{"formula": "bare (100) face of TiN", "case": "reaction [C2H5O]* + MoF6 → F* + [C2H5O]MoF5 at a full inhibitor layer of ethanol (bound by EtOH → C2H5O* + ½ H2; 6.7 per nm²), 1.78 nm² supercell, gas pressure 10 Pa", "xc": "transition-state theory on r²SCAN+rVV10", "remark": "not checked against measurements; each molecule is taken to wait as the bound ion; from a constrained structure, not a true saddle; its electronic state is in doubt; other bonds change too; the adsorbed precursor is ionized, so this holds only at about one per cell; with estimated vibrations", "log10 of net reaction events per site per second at 250 °C, disregarding competing reactions": 1.9, "log10 of net reaction events per site per second at 400 °C, disregarding competing reactions": 3.3, "log10 of net reaction events per site per second at 550 °C, disregarding competing reactions": 2.7}
{"formula": "amorphous HfO2 with 6.7 OH per nm²", "case": "reaction O-H* + Hf(MeCp)2Me(OMe) → O-Hf(MeCp)2Me* + MeOH (Hf(MeCp)2Me(OMe) = methoxo(methyl)bis(methylcyclopentadienyl)hafnium) at a full inhibitor layer of (dimethylamino)trimethylsilane (bound by SiMe3(NMe2) + H* → SiC3H9* + C2H7N; 2.5 per nm²), 1.19 nm² cell, gas at 10 Pa", "xc": "transition-state theory on rev-vdW-DF2//r²SCAN+rVV10", "remark": "not checked against measurements; a surface atom is drawn up, over an unknown barrier; an unconfirmed saddle; one patch of a glass that a learned potential made; with estimated vibrations", "log10 of net reaction events per site per second at 150 °C, disregarding competing reactions": -24.5, "log10 of net reaction events per site per second at 250 °C, disregarding competing reactions": -20.6, "log10 of net reaction events per site per second at 350 °C, disregarding competing reactions": -17.9}
{"formula": "bare Ru(0001)", "case": "reaction Ru(chd)(CO)3 → C9H7O3Ru* + H* (by C-H scission; Ru(chd)(CO)3 = tricarbonyl(1,3-cyclohexadiene)ruthenium) at a full inhibitor layer of trimethoxy(propyl)silane (bound by Si(nPr)(OMe)3 → SiC6H15O3* + ½ H2; 1.9 per nm²), 1.57 nm² cell, gas at 10 Pa", "xc": "transition-state theory on r²SCAN+rVV10", "remark": "not checked against measurements; an unconfirmed saddle; no path to this product was searched; the inhibitors move aside, over an unknown barrier; with estimated vibrations", "log10 of net reaction events per site per second at 150 °C, disregarding competing reactions": -12.7, "log10 of net reaction events per site per second at 250 °C, disregarding competing reactions": -11.1, "log10 of net reaction events per site per second at 350 °C, disregarding competing reactions": -9.9}
{"formula": "amorphous Si3N4 with 4.3 NH2 and 4.3 NH per nm²", "case": "reaction N-H* + HfCl4 → N-HfCl3* + HCl at a full inhibitor layer of butyltrihydroxysilane (bound by Si(nBu)(OH)3 + NH2* → SiC4H11O3* + NH3; 3.4 per nm²), less one molecule per cell,, 1.16 nm² cell, gas at 10 Pa", "xc": "transition-state theory on r²SCAN+rVV10", "remark": "not checked against measurements; an unconfirmed saddle; its edge-sharing tetrahedra may be unusually reactive; one patch of a glass that a learned potential made; the reference layer relaxed to a lower form; the separated products may be too high; the slab has a lower form; with estimated vibrations", "log10 of net reaction events per site per second at 150 °C, disregarding competing reactions": -10.7, "log10 of net reaction events per site per second at 250 °C, disregarding competing reactions": -5.5, "log10 of net reaction events per site per second at 350 °C, disregarding competing reactions": -2.7}